Calculated properties

cubic GaN doped with magnesium to a concentration of 10^15.2 cm⁻³ and annealed at 800 °C after growth at 850 °C, anion share 0.9 and a hydrogen pressure of 10^−2 bar by our DFT code (r²SCAN) (remark: hydrogen from H2 or its compound with the anion, whichever gives it the lower chemical potential) => 300 K Fermi level 0.285 eV, acceptor level EA 0.127 eV
lithium-doped ZnO with a dopant concentration of 10^15.3 cm⁻³, annealed at 950 °C after growth at 950 °C, an anion share of 1 and a hydrogen partial pressure of 10^0 bar by our DFT code (r²SCAN) (remark: hydrogen from H2 or its compound with the anion, whichever gives it the lower chemical potential) => 300 K Fermi level 0.271 eV, acceptor level EA 0.234 eV, log₁₀ of the solubility C_sol in cm⁻³ 20.81, dopant supersaturation -1.95 eV
crystal of GeO2 grown under hydrogen at 10^−4 bar, anion share 1 and a temperature of 700 °C, with aluminum doping of 10^15.5 per cm³ by VASP (PBEsol) (remark: hydrogen from H2 or its compound with the anion, whichever gives it the lower chemical potential) => 300 K Fermi level 0.246 eV, dopant supersaturation -1.62 eV